Simulation summary

In-Ga-O in the amorphous phase (In:Ga at. ratio 3:1), In atom (bonded to 6 O at 2.06 to 2.36 Å), pristine structure from quench run 8 by HSE06 on r2SCAN geometries (remark: such values missed their lab check, which had only other elements; a learned potential made the glass) -> QCC C_Q for In-115 -217 MHz
amorphous In-Ga oxide (In:Ga = 2:1), In atom (bonded to 5 O at 2.04 to 2.29 Å), defect-free, quenched sample 5 by DFT-r2SCAN (remark: such values missed their lab check, which had only other elements; a learned potential made the glass) -> QCC C_Q for In-115 245 MHz, electric-field-gradient (EFG) asymmetry η 0.28
In-Zn-O in the amorphous phase (In:Zn at. ratio 1:1), In atom (bonded to 6 O at 2.10 to 2.32 Å), pristine structure from quench run 7 by HSE06 on r2SCAN geometries (remark: such values missed their lab check, which had only other elements; a learned potential made the glass) -> QCC C_Q for In-115 -186 MHz
a-In2O3, In atom (bonded to 6 O at 2.07 to 2.26 Å), pristine structure from quench run 6 by HSE06 on r2SCAN geometries (remark: such values missed their lab check, which had only other elements; a learned potential made the glass) -> QCC C_Q for In-115 -221 MHz
amorphous In-Ga-Zn-O (In:Ga:Zn = 3:2:1), In atom (bonded to 6 O; 2.53 Å from the defect) at interstitial H (charge -1; as a hydroxyl; nearest metals Ga at 2.4 Å, In at 2.5 Å, In at 2.8 Å, In at 3.0 Å and In at 3.6 Å) by DFT-r2SCAN (remark: such values missed their lab check, which had only other elements; a learned potential made the glass; it may ionize in a larger cell; metals trap two of the electrons, and in HSE06 such forms are almost never as stable as charge +1) -> QCC C_Q for In-115 121 MHz, electric-field-gradient (EFG) asymmetry η 0.44
amorphous In-Zn oxide (In:Zn = 2:1), In atom (bonded to 4 O; to 5 O without the defect; 3.18 Å from the defect) at interstitial H (charge -1; as a hydroxyl; nearest metals Zn at 2.4 Å, In at 2.5 Å, Zn at 2.6 Å, In at 2.8 Å and In at 3.1 Å) by DFT-r2SCAN (remark: such values missed their lab check, which had only other elements; a learned potential made the glass; metals trap two of the electrons, and in HSE06 such forms are almost never as stable as charge +1; includes a lasting rearrangement of the glass) -> QCC C_Q for In-115 -192 MHz, electric-field-gradient (EFG) asymmetry η 0.46
In-Ga-O in the amorphous phase (In:Ga at. ratio 1:2), In atom (bonded to 6 O; 2.82 Å from the defect) at interstitial H (charge +1; as a hydroxyl; nearest metals Ga at 2.4 Å, In at 2.8 Å, Ga at 2.8 Å, In at 3.0 Å and Ga at 3.1 Å) by DFT-r2SCAN (remark: such values missed their lab check, which had only other elements; a learned potential made the glass) -> QCC C_Q for In-115 190 MHz, electric-field-gradient (EFG) asymmetry η 0.81
amorphous In-Ga-Zn oxide (In:Ga:Zn = 10:1:1), In atom (bonded to 5 O; 2.89 Å from the defect) at interstitial H (charge +1; as a hydroxyl; nearest metals Zn at 2.5 Å, In at 2.8 Å, In at 2.9 Å, In at 2.9 Å and In at 3.0 Å) by DFT-r2SCAN (remark: such values missed their lab check, which had only other elements; a learned potential made the glass) -> QCC C_Q for In-115 285 MHz, electric-field-gradient (EFG) asymmetry η 0.38
In-Zn-O in the amorphous phase (In:Zn at. ratio 1:5), In atom (bonded to 4 O; 3.70 Å from the defect) at an O vacancy holding two H (charge 0; as two H on metals; the missing O was bonded to 2 In and 2 Zn; nearest metals Zn at 1.9 Å, In at 2.2 Å, In at 2.5 Å, Zn at 2.7 Å and Zn at 3.6 Å) by HSE06 on r2SCAN geometries (remark: such values missed their lab check, which had only other elements; a learned potential made the glass) -> QCC C_Q for In-115 -213 MHz
In-Zn-O in the amorphous phase (In:Zn at. ratio 1:2), In atom (bonded to 6 O; 2.94 Å from the defect) at interstitial H (charge -1; as H on metal; nearest metals Zn at 1.6 Å, Zn at 1.8 Å, Zn at 2.5 Å, In at 2.9 Å and Zn at 3.3 Å) by HSE06 on r2SCAN geometries (remark: such values missed their lab check, which had only other elements; a learned potential made the glass; usually not the lowest form at this charge) -> QCC C_Q for In-115 237 MHz
amorphous In-Ga oxide (In:Ga = 1:5), In atom (bonded to 4 O at 2.01 to 2.14 Å), defect-free, quenched sample 7 by DFT-r2SCAN (remark: such values missed their lab check, which had only other elements; a learned potential made the glass) -> QCC C_Q for In-115 -331 MHz, electric-field-gradient (EFG) asymmetry η 0.48
amorphous In-Ga-Zn oxide (In:Ga:Zn = 1:4:1), In atom (bonded to 6 O; 3.42 Å from the defect) at interstitial H (charge -1; as H on metal; nearest metals Ga at 1.6 Å, Ga at 1.6 Å, Ga at 2.5 Å, Ga at 3.1 Å and Ga at 3.3 Å) by HSE06 on r2SCAN geometries (remark: such values missed their lab check, which had only other elements; a learned potential made the glass; usually not the lowest form at this charge; includes a lasting rearrangement of the glass) -> QCC C_Q for In-115 246 MHz
a-InGaZnO4, In atom (bonded to 5 O; 2.91 Å from the defect) at an O vacancy holding one H (charge -1; as H on metal; the missing O was bonded to 3 In; nearest metals In at 1.7 Å, In at 1.8 Å, In at 2.2 Å, Zn at 3.1 Å and In at 3.2 Å) by HSE06 on r2SCAN geometries (remark: such values missed their lab check, which had only other elements; a learned potential made the glass; it may ionize in a larger cell; metals trap two of the electrons, and in HSE06 such forms are almost never as stable as charge +1) -> QCC C_Q for In-115 -239 MHz
In-Ga-O in the amorphous phase (In:Ga at. ratio 1:1), In atom (bonded to 6 O; 3.64 Å from the defect) at an O vacancy (charge 0; the missing O was bonded to 2 In and 1 Ga; nearest metals Ga at 1.6 Å, In at 2.0 Å, In at 2.3 Å, In at 3.6 Å and In at 3.7 Å) by HSE06 on r2SCAN geometries (remark: such values missed their lab check, which had only other elements; a learned potential made the glass) -> QCC C_Q for In-115 204 MHz
amorphous In-Ga-Zn oxide (In:Ga:Zn = 2:1:3), In atom (bonded to 6 O; 3.20 Å from the defect) at an O vacancy (charge +2; the missing O was bonded to 2 In and 1 Zn; nearest metals Zn at 2.1 Å, In at 2.4 Å, In at 2.8 Å, Zn at 3.1 Å and Zn at 3.1 Å) by DFT-r2SCAN (remark: such values missed their lab check, which had only other elements; a learned potential made the glass; includes a lasting rearrangement of the glass) -> QCC C_Q for In-115 150 MHz, electric-field-gradient (EFG) asymmetry η 0.69
In-Zn-O in the amorphous phase (In:Zn at. ratio 5:1), In atom (bonded to 5 O; to 6 O without the defect; 2.50 Å from the defect) at interstitial H (charge -1; as a hydroxyl; nearest metals In at 2.5 Å, In at 2.5 Å, In at 2.6 Å, In at 2.9 Å and In at 2.9 Å) by HSE06 on r2SCAN geometries (remark: such values missed their lab check, which had only other elements; a learned potential made the glass; the structure isn't a minimum in HSE06; it may ionize in a larger cell; metals trap two of the electrons, and in HSE06 such forms are almost never as stable as charge +1; includes a lasting rearrangement of the glass) -> QCC C_Q for In-115 -225 MHz
amorphous In-Ga-Zn oxide (In:Ga:Zn = 4:1:1), In atom (bonded to 5 O at 2.07 to 2.26 Å), defect-free, quenched sample 7 by DFT-r2SCAN (remark: such values missed their lab check, which had only other elements; a learned potential made the glass) -> QCC C_Q for In-115 -138 MHz, electric-field-gradient (EFG) asymmetry η 0.25
amorphous In-Ga-Zn oxide (In:Ga:Zn = 3:1:1), In atom (with a share of the trapped electrons; neighbours O at 2.12, 2.16 and 2.25 Å; nearest metal Zn at 2.80 Å; 1.58 Å from the defect) at an O vacancy with one H 2.2 Å away (charge -1; as H on metal; the missing O was bonded to 2 In and 1 Zn; the metals nearest to the vacant site are In at 1.6 Å, Zn at 1.7 Å, In at 2.4 Å, Ga at 3.3 Å and In at 3.5 Å) by DFT-r2SCAN (remark: such values missed their lab check, which had only other elements; a learned potential made the glass; it may ionize in a larger cell; metals trap two of the electrons, and in HSE06 such forms are almost never as stable as charge +1) -> QCC C_Q for In-115 -343 MHz, electric-field-gradient (EFG) asymmetry η 0.73
amorphous In-Ga-Zn-O (In:Ga:Zn = 2:3:1), In atom (bonded to 5 O; 3.53 Å from the defect) at interstitial H (charge -1; as H on metal; nearest metals Ga at 1.7 Å, Zn at 1.7 Å, Ga at 2.5 Å, In at 3.5 Å and In at 3.6 Å) by HSE06 on r2SCAN geometries (remark: such values missed their lab check, which had only other elements; a learned potential made the glass; usually not the lowest form at this charge; includes a lasting rearrangement of the glass) -> QCC C_Q for In-115 283 MHz
amorphous In-Ga-Zn-O (In:Ga:Zn = 5:1:3), In atom (bonded to 5 O; to 6 O without the defect; 2.39 Å from the defect) at an O vacancy holding one H (charge -1; as H on metal; the missing O was bonded to 2 In and 2 Zn; nearest metals Zn at 1.7 Å, Zn at 2.0 Å, In at 2.3 Å, In at 2.4 Å and Ga at 3.5 Å) by LAK on r2SCAN geometries (remark: such values missed their lab check, which had only other elements; a learned potential made the glass; it may ionize in a larger cell; metals trap two of the electrons, and in HSE06 such forms are almost never as stable as charge +1; the sign means little, as η is near 1) -> QCC C_Q for In-115 -169 MHz
amorphous In-Ga-Zn-O (In:Ga:Zn = 1:2:1), In atom (bonded to 6 O; 3.73 Å from the defect) at an O vacancy (charge +2; the missing O was bonded to 1 In and 2 Zn; nearest metals Zn at 2.0 Å, In at 2.0 Å, Zn at 2.1 Å, Ga at 3.5 Å and In at 3.7 Å) by DFT-r2SCAN (remark: such values missed their lab check, which had only other elements; a learned potential made the glass; includes a lasting rearrangement of the glass) -> QCC C_Q for In-115 -132 MHz, electric-field-gradient (EFG) asymmetry η 0.58
In-Zn-O in the amorphous phase (In:Zn at. ratio 1:3), In atom (bonded to 5 O; 2.69 Å from the defect) (the lower in coupling of 2 such) at interstitial H (charge +1; as a hydroxyl; nearest metals Zn at 2.4 Å, Zn at 2.5 Å, In at 2.6 Å, In at 2.7 Å and In at 2.7 Å) by DFT-r2SCAN (remark: such values missed their lab check, which had only other elements; a learned potential made the glass; the sign means little, as η is near 1) -> QCC C_Q for In-115 -180 MHz, electric-field-gradient (EFG) asymmetry η 0.96
amorphous In-Ga-Zn oxide (In:Ga:Zn = 5:1:6), In atom (bonded to 5 O; 3.97 Å from the defect) at interstitial H (charge -1; as a hydroxyl; nearest metals Zn at 2.4 Å, Zn at 2.4 Å, In at 2.6 Å, In at 2.7 Å and Ga at 3.1 Å) by HSE06 on r2SCAN geometries (remark: such values missed their lab check, which had only other elements; a learned potential made the glass; it may ionize in a larger cell; metals trap two of the electrons, and in HSE06 such forms are almost never as stable as charge +1) -> QCC C_Q for In-115 284 MHz